Computed values

| formula | system | theory | remark | result |
|---|---|---|---|---|
| a 5-atom Ni cluster on bare GaN(10-10) | lowest heaped or upright form | r2SCAN+rVV10 | the program warned about an electronic state | shortest Ni-Ni bond length in the cluster 2.25 angstrom; shortest adsorbate–N(surface) distance 1.98 angstrom; total Bader charge of the cluster 0.57 e; net spin magnetization of the cluster by Hirshfeld partitioning 0.0 μ_B; cluster adhesion energy referenced to the unrelaxed gas-phase cluster in its supported shape (positive means bound) 8.13 eV |
| (101)-oriented α-cristobalite SiO2 with a single-silanol surface concentration of 4.9 × 10¹⁴ cm⁻² | surface O atom (bonded to Si, and to Mg of the adsorbate; accepting an H bond from O; 0.4 Å below the adsorbate-free surface's top heavy atom) beside the adsorbed product of the step O-H* + MgCp2 → O-Mg(C5H5)* + CpH, surface coverage 0.61 nm⁻² | r2SCAN on r2SCAN+rVV10 geometries | the product may have lower forms | Bader charge on O in the ground state -1.60 e; final-state Bader charge of O, including the core-hole charge -0.88 e |